PET-MAD-S 1.6 (machine-learned potential) gives CaMg2Cu2 in I4/mmm (remark: without LO-TO splitting) a highest-frequency Γ mode without LO–TO splitting of 294 1/cm. HSE06 predicts that the (11-20) surface of KNaCd2Sb2 in P-3m1 (7.2 Å film) has an E_surf of 0.38 J/m². r2SCAN+rVV10 predicts that a 2D sheet of AsP5 in Cm (3 layers thick) (remark: doubtful) has an electron affinity χ of 4.49 eV. HISS predicts that ordered Nb2BSn0.5Ge0.5 in P-6m2 has a calculated band-gap energy of 0.00 eV. r2SCAN gives Mg2ZrAu2Ga2 in C2/m (remark: doubtful: two programs disagree under PBEsol) a refractive index at a wavelength of 193 nm of 1.041. r2SCAN+SOC gives the (11-20) Zr4C2SbS surface in P-6m2 (t_film = 8.5 Å) an electronic density of states near the Fermi level (within about 0.2 eV) of 0.497 states/eV per atom. HSE06 gives vanadium at the Te position in Li2MnTeO6 in R3 (1/4 substitution) a M_tot per cell of 11 μB and a largest local magnetic moment (spin contribution) of 2.745 μB. PBEsol predicts that the (110) surface of Cu2ZnGeS2Se2 in Pmn21 (10.0 Å film) has an E_surf of 0.30 J/m². HSE06 predicts that Sc3Pt4In in R-3m has an electronic density of states near the Fermi level (within about 0.2 eV) of 0.378 states/eV per atom. PBEsol+D3(BJ) predicts that the (010) ordered Ga0.6Al0.4P0.4Sb0.6 surface in Cm (t_film = 8.3 Å) (remark: doubtful: it includes the strain energy of another functional's geometry) has an E_surf of 0.93 J/m². PET-OMat-S (machine-learned potential) gives BeZnTeS in Cm a mean atomic volume of 21.4 Å³ per atom. PBEsol gives Ba8SrCa3N4Bi4 in I4/mmm a calculated band-gap energy of 0.00 eV. r2SCAN predicts that As(Te) (next to 2 Ba and 2 La) in BaLa2Te4 in Cmcm (1/16 substitution) has a substitution energy of 2.04 eV. GAM gives the (101) Mg4ScZn5 surface in P4/mmm (t_film = 12.8 Å) a calculated band-gap energy of 0.00 eV. PBEsol predicts that neutral V(N) (site 2 of 6) in YScAlN3 in P3m1 (calculated in a cell of 48 atoms) (remark: doubtful) has a M_tot per cell of 0.125 μB and a largest local magnetic moment (spin contribution) of 0.006 μB. PBEsol predicts that neutral Ba(i) in ordered Ba0.5Sr0.5Mg2 in F-43m (calculated in a cell of 24 atoms) has an electronic density of states near the Fermi level (within about 0.4 eV) of 0.759 states/eV per atom. r2SCAN+rVV10 gives the (100) surface of Sc2V3O8 in C2/m (9.9 Å film) a largest local magnetic moment (spin contribution) of 1.340 μB. HSE06 predicts that Ti2MoAl in P4/mmm has a calculated band-gap energy of 0.00 eV. HISS gives Ti3Ga in Pmmn a calculated band-gap energy of 0.00 eV. PBEsol predicts that Mg6NiO8 in Fm-3m has a heat of formation of -2.40 eV/atom. rMS-RPBEl predicts that neutral V(Au) (next to 3 Al, 3 Au and 3 Ga) in Au3GaAl2 in P21/m (pure-element reservoirs, 24-atom supercell) (remark: doubtful: it includes the strain energy of another functional's geometry) has a formation enthalpy of 1.26 eV. r2SCAN gives neutral V(Ti) (7-fold site) in Ti5Sn4 in P63/mcm (Ti-rich environment, 36 atoms per supercell) a formation enthalpy of 1.37 eV. PET-MAD-S 1.6 (machine-learned potential) predicts that Zr(Sc) (site 3 of 3) in ordered Sc0.75In0.25N in Cmmm (1/12 substitution) has a substitution energy of 0.09 eV. HISS predicts that a neutral Al vacancy (site 1 of 3) in Ca2YAl9 in R-3m (48-atom cell) has an electronic density of states near the Fermi level (within about 0.4 eV) of 0.344 states/eV per atom.